DFT results

Task: estimate the r²SCAN result for the complex formed by a carbon self-interstitial and a carbon self-interstitial in 4H-CSi (N↑ − N↓ equivalent to 0 μB at q = +2 and 1 μB at q = +1) (remark: such barriers missed their lab check, and real ones can be far lower).
Answer: classical activation energy for hole capture at charge +1, from the CC diagram 0.08 eV and Marcus activation energy for hole capture by the defect in charge state +1 0.08 eV

Task: estimate the r²SCAN result for the complex formed by silicon incorporated on the hafnium sublattice and carbon incorporated on the oxygen sublattice in monoclinic HfO2 (4-coordinate O site, mean O–Hf bond length 2.20 Å, spin-only moments 0 μB (charge 0) and 1 μB (charge -1)) (remark: it has rearranged away from the named sites; one charge is never the lowest (negative U); a lower electronic state was found; one vibration describes it poorly; from an extrapolated curve; such barriers missed their lab check, and real ones can be far lower).
Answer: classical thermal barrier for electron capture from the 1D configuration-coordinate model, starting charge state 0 0.05 eV and Marcus barrier for electron capture in charge state 0 0.00 eV